Computed values

With r2SCAN, we obtain for La3Pd6Ga2 [Im-3m] a formation energy of -0.8 eV/atom.

Calculations on CCuNaO7S [P21, No. 4] with r2SCAN+rVV10 yield a formation energy of -1.4 eV/atom.

With r2SCAN+U, we obtain for Cr3LiO8 [Pnnm, No. 58] a formation energy of -1.9 eV/atom.

With HSE06, we obtain for In2O16P4Ra3 [P21/c, No. 14] a formation energy of -2.6 eV/atom.

With r2SCAN+rVV10, we obtain for Ca2Pt2Si [C2/c] a formation energy of -1.1 eV/atom.

With r2SCAN+rVV10, we obtain for Ba3LiPb3 [C2/m, No. 12] a formation energy of -0.7 eV/atom.

With r2SCAN, we obtain for Mg2WN3 [C2/c] a formation energy of -0.9 eV/atom.

With r2SCAN, we obtain for Cr2O7Y2 [Fd-3m, No. 227] a formation energy of -3.0 eV/atom.